Calculated properties

With optB88-vdW on rev-vdW-DF2 geometries, we obtain for an ordered monolayer of the thiol C12H10S (R-SH → RS* + ½ H2, R = biphenyl-4-yl) on bare TiN(100) (remark: not checked against measurements; a small difference, which magnifies errors) a reaction energy per added molecule (on going from 3.20 to 3.74 per nm², negative if favourable) of -1.3 eV and a reaction energy per added molecule (on going from 3.74 to 4.48 per nm², negative if favourable) of -1.1 eV.

Calculations on an inhibitor layer of HCOOH (bound by HCOOH + OH* → CHO2* + H2O) on amorphous Al2O3 with 7.2 OH per nm² (1.11 nm² cell) with optB88-vdW//r2SCAN+rVV10 (remark: r2SCAN+rVV10 missed its lab check on layers' densities and losses; one patch of a glass that a learned potential made; sensitive to the site; the slab has a lower form) yield a reaction energy per added molecule (from 0 to 0.9 per nm²) of -0.66 eV, a reaction energy per added molecule (from 0.9 to 1.8 per nm²) of -0.73 eV, a reaction energy per added molecule (from 1.8 to 2.7 per nm²) of -0.11 eV, a reaction energy per added molecule (from 2.7 to 3.6 per nm²) of -0.37 eV, a reaction energy per added molecule (from 3.6 to 4.5 per nm²) of -0.02 eV and a reaction energy per added molecule (from 4.5 to 5.4 per nm²) of 0.45 eV.

Calculations on an ordered monolayer of the phosphonic acid C12H24F3O3P (R-PO(OH)2 → RPO3H* + ½ H2, R = 12,12,12-trifluorododecyl) on bare Cu(111) with BEEF-vdW on rev-vdW-DF2 geometries (remark: not checked against measurements; a small difference, which magnifies errors) yield a reaction energy per added molecule (on going from 3.04 to 3.64 per nm², negative if favourable) of -1.1 eV and a reaction energy per added molecule (on going from 3.64 to 4.55 per nm², negative if favourable) of -1.9 eV.

Calculations on an ordered monolayer of the thiol C10H5F17S (R-SH → RS* + H*, R = 1H,1H,2H,2H-perfluorodecyl, H* on a surface anion) on bare monoclinic HfO2(-111) with rev-vdW-DF2 (remark: not checked against measurements; a small difference, which magnifies errors; at one density or more, protons moved, so the layer isn't quite the equation's product) yield a reaction energy per added molecule (on going from 2.29 to 3.44 per nm², negative if favourable) of -1.4 eV.